Computed values

Calculations on Si8Ti3W3Zr2 (Pmm2) (under uniaxial strain of +1% in the [001] direction) with PBE yield an electronic density of states near the Fermi level (within about 0.4 eV) of 0.578 states/eV per atom.
Calculations on B2CoNi3 (C2) (-1.2% (100) biaxial strain) with PBE yield a lattice constant a of 6.613 Å, a lattice parameter b of 4.913 Å, a c lattice constant of 6.454 Å, a calculated density of 8.232 g/cm³, a mean nearest-neighbour (NN) spacing of 2.096 Å and a shortest B–neighbor distance in the first coordination shell of 2.074 Å.